Task: estimate the GGA-PBEsol result for the (010) surface of Ba2InPbP (P21/m) (9.5 Å film).
Answer: E_vac − E_CBM 3.16 eV

Task: estimate the HSE06+D3 result for a sheet of Mg2VI6 (P-31m) (1 layer).
Answer: E_vac − E_CBM 2.47 eV

Task: estimate the optB88-vdW result for the (100) surface of LiInS2 (Pna21) (10.3 Å film).
Answer: E_vac − E_CBM 4.43 eV

Q: What does HSE give for the (010) surface plane of monoclinic YSeO3F (P2_1/m) (3.5 Å film)?
A: The E_vac − E_CBM is 2.19 eV.

Task: estimate the HSE result for the (100) surface of RbLiCl2 (P4/nmm) (9.4 Å film).
Answer: E_vac − E_CBM 1.26 eV

Q: What does r²SCAN give for the (001) surface plane of tetragonal Ca4PbTe5 (I4/mmm) (15.8 Å film)?
A: The E_vac − E_CBM is 2.87 eV.

Q: What does WC give for the (11-20) surface of Ga2NAs (R3m) (3.6 Å film)?
A: The E_vac − E_CBM is 3.17 eV.

Task: estimate the BEEF-vdW result for the (001) surface of Mg3SSe2 (Immm) (11.4 Å film).
Answer: E_vac − E_CBM 3.97 eV